crystal  space group  case  theory  remark  result
HfNTe  #13  -  HSE06  -  calculated least direct gap 0.92 eV; calculated band gap with spin-orbit coupling 0.24 eV
Pb₄SF₆  #166  -  DD-r2SCANH with spin-orbit coupling  -  excess of the least direct gap over the band gap by DD-r2SCANH 0.00 eV
SnIrI₅  #2  non-spin-polarized  r2SCAN  -  formation energy -0.34 eV/atom
LaNi2As2  P4/nmm  -  r2SCAN  -  net magnetic moment 0.00 μB/atom
Ta₃S₄  #156  -  r2SCAN+rVV10  -  net magnetic moment 0.00 μB/atom
Ni₅N  #65  -  r2SCAN  -  density 8.47 g/cm³; energy above competing phases 86 meV/atom; cohesive energy 4.59 eV/atom; states at Fermi level 0.82 per eV per atom
Cs₂CdZn₅O₇  #31  -  r2SCAN+rVV10  -  volume 14.5 Å³/atom
PdTiF6  R-3  -  r2SCAN  -  largest atomic moment 1.45 μB; magnetisation 0.00 T; lead of parallel spins over the best other order -9 meV per magnetic atom
Hf₂Au  #194  -  r2SCAN  -  density 14.65 g/cm³; energy above competing phases 201 meV/atom; cohesive energy 5.64 eV/atom; states at Fermi level 0.92 per eV per atom
NiRuP  #216  -  r2SCAN  -  formation energy -0.59 eV/atom
Ho2O3  C2/m  O vacancy  the study of a defect in DD-RSH-CAM (on r2SCAN's structures)  4f levels left out  anion vacancy's donor level below the conduction-band bottom, by DD-RSH-CAM 1.80 eV; defect's acceptor level by DD-RSH-CAM, above the valence-band top 6.09 eV; defect's deepest level by DD-RSH-CAM, from the nearer band edge 2.31 eV
Ca₄HfN₄  #121  -  r2SCANh  -  formation energy -1.02 eV/atom